[r2SCAN+rVV10] Ag5 Mg2 Sn1 [Pbam]: shear modulus = 23 GPa, Young's modulus = 63 GPa
[r2SCAN+U] Ba7 Ca2 Mn5 O20 [R-3m]: shear modulus = 48 GPa, Young's modulus = 123 GPa